an α-In2Se3-type monolayer of Al2O3, relaxed from a polar start, fourfold metal below and sixfold above / HSE06 on r²SCAN+rVV10 geometries (remark: not checked against measurements; another form is lower than the polar one) / 2D polarization P$_z$ (+z upward, normal to the layers): -37.38 pC/m / electric potential of the vacuum above relative to the vacuum below: -4.222 V
an α-In2Se3-type monolayer of Al2Te3, relaxed from a polar start, fourfold metal below and sixfold above / HSE06 on r²SCAN+rVV10 geometries (remark: not checked against measurements) / 2D polarization P$_z$ (+z upward, normal to the layers): -12.76 pC/m / electric potential of the vacuum above relative to the vacuum below: -1.441 V